DFT results

| formula | space group | method | ΔE$_{f}$ [eV per atom] |
|---|---|---|---|
| LuNaTe$_{2}$ | P$\bar{3}$m1 | PET-OMat-S (machine-learned potential) | -1.27 |